formula; case; functional; remark; result
gas-phase reaction Al(Me-amd)(C2H5)2 → Al(C2H5)2 + Me-amd; Me-amd: N,N'-dimethylacetamidinate; CCSD(T)//PBE0-D3(BJ); "not checked against measurements; the program warned about an electronic state"; ΔrH(298 K) 522.5 kJ mol⁻¹
gas-phase reaction CH3NCNCH3 → CH3NCN + CH3; -; rev-vdW-DF2//PBE0-D3(BJ); -; ΔrH(298 K) 296.1 kJ mol⁻¹
the gas-phase reaction SiH2Cl2 → SiHCl + HCl; -; r²SCAN+rVV10//PBE0-D3(BJ); not checked against measurements; ΔrH(298 K) 299.2 kJ mol⁻¹
gas-phase protolysis Pt(MeCp)(CH3)3 + HCOOH → Pt(HCOO)(MeCp)(CH3)2 + CH4; -; ωB97M-V//ωB97X-D3(BJ); this method missed its lab check on transition metals' reaction enthalpies; "ΔrH(298 K) -29.7 kJ mol⁻¹; ΔG of reaction at 100 °C and 1 bar -12.3 kJ mol⁻¹; ΔG of reaction at 200 °C and 1 bar -8.0 kJ mol⁻¹; ΔG of reaction at 300 °C and 1 bar -3.8 kJ mol⁻¹; ΔG of reaction at 400 °C and 1 bar 0.4 kJ mol⁻¹"
gas-phase reaction HfCp2Cl2 + HOSiH2OSiH2OH → Hf(OSiH2OSiH2OH)CpCl2 + CpH; "second reactant: a molecular model of a pair of neighbouring silanols; surface modeled: silica"; ωB97M-V//ωB97X-D3(BJ); not checked against measurements; "ΔrH(298 K) -31.4 kJ mol⁻¹; ΔG of reaction at 100 °C and 1 bar -29.4 kJ mol⁻¹; ΔG of reaction at 200 °C and 1 bar -27.8 kJ mol⁻¹; ΔG of reaction at 300 °C and 1 bar -25.9 kJ mol⁻¹; ΔG of reaction at 400 °C and 1 bar -23.9 kJ mol⁻¹"
the gas-phase insertion SiCl(CH3)3 + SiCl2 → CH3SiCl(CH3)SiCl2CH3; -; r²SCAN-D4//ωB97X-D3(BJ); -; ΔrH(298 K) -159.5 kJ mol⁻¹
gas-phase CH3OH activation by RhCl(PF3)2 through oxidative addition to yield RhH(CH3O)Cl(PF3)2; -; PBE0-D3(BJ)//ωB97X-D3(BJ); "the same calculation in ωB97M-V missed its lab check on transition metals' reaction enthalpies; a species has a lower, rearranged form"; ΔrH(298 K) 19.9 kJ mol⁻¹
bimolecular gas-phase insertion step SiH2 + ScBr3 → Sc(SiH2Br)Br2; -; PBE0-D3(BJ)//ωB97X-D3(BJ); "the same calculation in ωB97M-V missed its lab check on transition metals' reaction enthalpies; the bond is only partly broken in the product"; ΔrH(298 K) -187.4 kJ mol⁻¹